First-principles data

We ran GGA-PBEsol on BiInSe2 (No. 166) and found that its elastic constant C44 is 39.02 GPa, its Poisson's ratio (Hill average) is 0.277, its longitudinal speed of sound in a polycrystal is 3.170 km/s, its transverse speed of sound in a polycrystal is 1.761 km/s and its elastic Debye temperature is 193.9 K.

When NbPd (P4/nmm) is calculated with GGA-PBEsol, the formation energy is -0.29 eV per atom.

We ran MS-PBEl on ordered BaZr0.5Ti0.5O3 (No. 99) (superlattice period 2 + 2) and found that its volume is 14.1 Å³ per atom.

We ran GGA-PBEsol on Rh3Zn3Ti2 (No. 166) (superlattice period 1 + 1) and found that its density of states within about 0.4 eV of the Fermi level is 0.849 states/eV per atom.

We ran HSE06+D3 on a sheet of SiS2 (two layers, turned 180°, S over a deeper S) and found that its ionization potential is 7.02 eV.

We ran HSE on BaInSnH (P3m1) and found that its formation energy is -0.53 eV per atom.

When Fe2CoGa4 (I4/mmm) is calculated with GGA-PBEsol, the formation energy is -0.20 eV per atom.

When HgP2 (No. 194) is calculated with PET-MAD-S 1.6 (machine-learned potential), the volume is 23.2 Å³ per atom.

When CdSiAsP (I212121) (1 + 1 superlattice) is calculated with LMBJ, the hole mass (harmonic mean over directions) is 0.323 m_e.

We ran GGA-PBEsol on InAgSeS (No. 160) (superlattice period 1 + 1) (remark: doubtful: the average over energy may be far from the value at the Fermi level itself, and can even change the other way) and found that its density of states within about 0.4 eV of the Fermi level is 0.329 states/eV per atom.

When TiV3 (P4/nmm) is calculated with r²SCAN, the calculated band gap is 0.00 eV.

When ordered IrSi0.5Ge0.5P (No. 6) (superlattice period 1 + 1) is calculated with r²SCAN, the bulk modulus is 194 GPa.